DFT results

r2SCAN+rVV10 with PBEsol's Born charges and ε∞ gives perovskite SrHfO3 (stress-free, space group Pnma, pseudocubic axes a ≤ b ≤ c, single domain at 0 K and fixed strain) a smallest eigenvalue of the static dielectric tensor of 25.2, an intermediate principal static dielectric constant of 28.1 and a highest principal value of the static permittivity tensor of 29.1. GGA-PBEsol predicts that the 8-formula-unit perovskite SrTiO₃ cell containing 1 Al and 1 Ta in place of Ti atoms (minimum-energy configuration among those sampled, fully optimized, Pm symmetry, a ≤ b ≤ c in pseudocubic notation, monodomain, clamped-cell response at 0 K) (remark: the same calculation in r2SCAN+rVV10 missed its lab check; a very soft mode makes the permittivity uncertain along one axis; functionals disagree over twofold along one direction; the cell is polar, so this may be a frozen ferroelectric's response; omits the quantum motion that keeps real SrTiO3 non-polar) has a smallest eigenvalue of the static dielectric tensor of 90.4, an intermediate principal static dielectric constant of 103 and a highest principal value of the static permittivity tensor of 490. r2SCAN+rVV10 with PBEsol's Born charges and ε∞ predicts that an anatase TiO₂ supercell of 8 formula units with 2 Ti replaced by Al and 1 O vacancy (one SQS realization, zero-stress geometry, symmetry P1̄, undistorted anatase axes a ≤ b, monodomain at 0 K with strain held fixed) (remark: this method missed its lab check; the anatase cell is partly reconstructed) has a smallest eigenvalue of the static dielectric tensor of 14.1, an intermediate principal static dielectric constant of 18.6 and a highest principal value of the static permittivity tensor of 22.4. r2SCAN+rVV10 with PBEsol's Born charges and ε∞ predicts that SrZrO₃ with the perovskite structure (single-domain Pnma phase at 0 K, lattice fixed at its stress-free parameters, a ≤ b ≤ c in pseudocubic notation) has a smallest eigenvalue of the static dielectric tensor of 31.8, an intermediate principal static dielectric constant of 35.5 and a highest principal value of the static permittivity tensor of 35.8. r2SCAN+rVV10 with PBEsol's Born charges and ε∞ predicts that (Pb, Ta) co-doped rutile TiO₂ with 1 Pb and 2 Ta on Ti sites in 8 formula units (lowest-energy config. found, zero-stress cell, s.g. Cm, ideal-rutile axes a ≤ b, monodomain, const. strain, 0 K) (remark: this method missed its lab check; the cell is polar, so this may be a frozen ferroelectric's response; undoped rutile TiO2 comes out much too soft) has a smallest eigenvalue of the static dielectric tensor of 16.1, an intermediate principal static dielectric constant of 42.1 and a highest principal value of the static permittivity tensor of 46.0. LDA predicts that perovskite SrTiO3 with 1 Y for Ti and 1 Ta for Ti in 8 formula units (lowest arrangement found, stress-free, space group P1, pseudocubic axes a ≤ b ≤ c, single domain at 0 K and fixed strain) (remark: the same calculation in r2SCAN+rVV10 missed its lab check; the cell is polar, so this may be a frozen ferroelectric's response; omits the quantum motion that keeps real SrTiO3 non-polar) has a smallest eigenvalue of the static dielectric tensor of 46.2, an intermediate principal static dielectric constant of 75.5 and a highest principal value of the static permittivity tensor of 83.2. GGA-PBEsol predicts that rocksalt MgO with 2 Mg replaced by Be in a supercell of 16 formula units (one quasi-random cell, (111) film clamped to the lattice of TiN, space group P1, pseudocubic axes a ≤ b ≤ c, single domain at 0 K and fixed strain) (remark: the same calculation in r2SCAN+rVV10 missed its lab check; r2SCAN+rVV10 misses the rise in permittivity seen in real (Be,Mg)O films) has a smallest eigenvalue of the static dielectric tensor of 9.82, an intermediate principal static dielectric constant of 10.5 and a highest principal value of the static permittivity tensor of 11.0. GGA-PBEsol predicts that the 8-formula-unit perovskite SrTiO₃ cell containing 1 Zn and 2 Ta in place of Ti atoms (lowest-energy configuration found, zero stress, space group P1, pseudocubic axes a ≤ b ≤ c, single-domain response at 0 K and constant strain) (remark: the same calculation in r2SCAN+rVV10 missed its lab check; a very soft mode makes the permittivity uncertain along one axis; the cell is polar, so this may be a frozen ferroelectric's response; omits the quantum motion that keeps real SrTiO3 non-polar) has a smallest eigenvalue of the static dielectric tensor of 68.0, an intermediate principal static dielectric constant of 195 and a highest principal value of the static permittivity tensor of 257. r2SCAN+rVV10 with PBEsol's Born charges and ε∞ predicts that perovskite SrTiO3 ((001) film at +1% biaxial strain, space group Ima2, pseudocubic axes a ≤ b, single domain at 0 K and fixed strain) (remark: this method missed its lab check; the cell is polar, so this may be a frozen ferroelectric's response; omits the quantum motion that keeps real SrTiO3 non-polar) has a smallest eigenvalue of the static dielectric tensor of 75.4, an intermediate principal static dielectric constant of 193 and a highest principal value of the static permittivity tensor of 204. r2SCAN+rVV10 with PBEsol's Born charges and ε∞ gives rutile TiO2 with 2 La for Ti and 2 F for O in 8 formula units (lowest arrangement found, stress-free, space group P1, the ideal rutile cell's axes a ≤ b, single domain at 0 K and fixed strain) (remark: this method missed its lab check; the rutile cell is partly reconstructed; undoped rutile TiO2 comes out much too soft) a smallest eigenvalue of the static dielectric tensor of 13.1, an intermediate principal static dielectric constant of 41.1 and a highest principal value of the static permittivity tensor of 47.1. LDA predicts that rutile-phase TiO₂ containing 1 Al in place of Ti and 1 F in place of O per 8 formula units ((101) film with in-plane lattice fixed to MoO₂, most favorable arrangement found, P1 symmetry, in the ideal rutile frame, one domain, fixed-cell response at 0 K) (remark: the same calculation in r2SCAN+rVV10 missed its lab check; a very soft mode makes the permittivity uncertain normal to the film; functionals disagree on how polar it is; for one orientation of the dopants; the cell is polar, so this may be a frozen ferroelectric's response; undoped rutile TiO2 comes out much too soft) has a smallest eigenvalue of the static dielectric tensor of 74.8, an intermediate principal static dielectric constant of 355 and a highest principal value of the static permittivity tensor of 425. r2SCAN+rVV10 with PBEsol's Born charges and ε∞ gives rutile-phase TiO₂ containing 1 Mg in place of Ti and 2 F in place of O per 8 formula units (lowest arrangement found, stress-free, space group C2/m, the ideal rutile cell's axes a ≤ b, single domain at 0 K and fixed strain) (remark: this method missed its lab check; functionals disagree over twofold along one direction; undoped rutile TiO2 comes out much too soft) a smallest eigenvalue of the static dielectric tensor of 42.5, an intermediate principal static dielectric constant of 100 and a highest principal value of the static permittivity tensor of 193. LDA gives Ruddlesden-Popper-type Ca₂HfO₄ ((001) film at -2% biaxial strain, space group Pbca, the ideal Ruddlesden-Popper cell's axes a ≤ b, single domain at 0 K and fixed strain) (remark: not checked against measurements) a smallest eigenvalue of the static dielectric tensor of 15.3, an intermediate principal static dielectric constant of 19.2 and a highest principal value of the static permittivity tensor of 21.0. GGA-PBEsol predicts that rutile TiO2 ((101) film at +0.5% biaxial strain, space group P1, the ideal rutile cell's axes, single domain at 0 K and fixed strain) (remark: the same calculation in r2SCAN+rVV10 missed its lab check; its symmetry isn't settled; undoped rutile TiO2 comes out much too soft) has a smallest eigenvalue of the static dielectric tensor of 229, an intermediate principal static dielectric constant of 243 and a highest principal value of the static permittivity tensor of 780. GGA-PBEsol gives rutile TiO2 with 1 Al for Ti and 1 Ta for Ti in 16 formula units (lowest arrangement found, stress-free, space group Fmmm, the ideal rutile cell's axes a ≤ b, single domain at 0 K and fixed strain) (remark: the same calculation in r2SCAN+rVV10 missed its lab check; functionals disagree over twofold along one direction; undoped rutile TiO2 comes out much too soft) a smallest eigenvalue of the static dielectric tensor of 297, an intermediate principal static dielectric constant of 399 and a highest principal value of the static permittivity tensor of 570. r2SCAN+rVV10 with PBEsol's Born charges and ε∞ gives the 8-formula-unit perovskite CaTiO₃ cell containing 1 N and 1 F in place of O atoms (lowest-energy configuration found, zero stress, space group P1, pseudocubic axes a ≤ b ≤ c, single-domain response at 0 K and constant strain) (remark: this method missed its lab check; functionals disagree on how polar it is; the cell is polar, so this may be a frozen ferroelectric's response; r2SCAN+rVV10 overestimates undoped CaTiO3's permittivity) a smallest eigenvalue of the static dielectric tensor of 112, an intermediate principal static dielectric constant of 158 and a highest principal value of the static permittivity tensor of 175.